DFT results

Within r2SCAN, an As vacancy near the interface of Al2O3 on Ga-terminated GaAs(001) (1.7 Å into the GaAs from interface 1, the upper cation-terminated (001) face of GaAs against Al2O3) (remark: one site in one model; one charge is only metastable; the defect moves or rebonds away from this site; includes a wider rearrangement of the stack; the same calculation in HSE06 missed its lab check) is found to have a thermodynamic charge-state transition energy (+3/+2) from the valence band top of GaAs of -0.79 eV and a thermodynamic charge-state transition energy (-1/-2) from the valence band top of GaAs of 1.05 eV.
Within HISS, the As_Ga substitutional defect near the HfO2/GaAs(110) interface (GaAs side of interface 2 (lower (110) face, against HfO2), 1.1 Å deep, coordinated by 3 As + 1 O) (remark: one site in one model; one charge is only metastable; includes a wider rearrangement of the stack; the defect moves or rebonds away from this site; not converged with the cell's size; the same calculation in HSE06 missed its lab check) is found to have a thermodynamic charge-state transition energy (-2/-3) from the valence band top of GaAs of 1.63 eV, a thermodynamic charge-state transition energy (-2/-4) from the valence band top of GaAs of 1.65 eV and a thermodynamic charge-state transition energy (-3/-4) from the valence band top of GaAs of 1.67 eV.